DFT results

According to r2SCAN+rVV10, a shorted capacitor of wurtzite AlN (0001) between Pt(111) electrodes (8 cation planes thick, fcc Pt strained to fit the film, abrupt single-domain model, with 1/3 H added for each outermost cation at its top interface, polarized toward the top interface, at the interface that the polarization points toward) (remark: not checked against measurements; an electrode reconstructed) has a signed distance from the film's outermost cation plane to its outermost nitrogen atom (outward positive) of -0.62 Å.